DFT results

At the DFT-r2SCAN level, tetragonal AsErO4 (#141) shows a me* in the ab plane of 0.48 m0 and a me*[001] of 0.42 m0. At the r2SCAN+U level, BiMnRuO6 (P42nm) shows a D(EF) with spin-orbit interaction of 0.06 per eV per atom. According to DFT-r2SCAN, ZrNi2Rh (P4/mmm) has a bulk resistivity times mean free path along the axis where the product is largest of 15.3 ×10⁻¹⁶ Ω m² and a transport spin polarization Pt of -18 %. According to DFT-r2SCAN, Sr4Ge3Si (Pmm2) (remark: metallic, and in good metals electrons carry most of the heat) has a ratio of bulk to shear moduli (K/G) of 1.37, a longitudinal sound velocity of 4.43 km/s, a speed of sound (transverse waves) of 2.69 km/s, a mean sound velocity vm of 2.98 km/s, a Debye temperature (ΘD) of 290 K and a κph,min of 0.59 W m-1 K-1. According to r2SCAN+rVV10, rhombohedral Cl6InRbTl2 (#148) has an energy above the convex hull of 43 meV/atom, an atomisation energy per atom of 3.15 eV per atom, a ρ of 4.37 g/cm³ and a formation energy per atom including spin-orbit coupling of -1.504 eV per atom. At the DFT-r2SCAN level, Ti3Co4Ge4 (Immm) shows a Ti 3d orbital occupancy per atom of 2.9, an occupied Ti 3d band center relative to the Fermi level of -2.01 eV, a Co 3d orbital occupancy per atom of 7.9, an occupied Co 3d band center relative to the Fermi level of -2.13 eV, a Ge 4s orbital occupancy per atom of 1.4 and an occupied Ge 4s band center relative to the Fermi level of -9.63 eV. At the DFT-HSE06 level, rhombohedral CsF6Os (#166) shows a computed Eg^dir of 3.84 eV. According to DFT-r2SCAN, orthorhombic Pd2Se2Y7 (#44) has a computed band gap of 0.00 eV.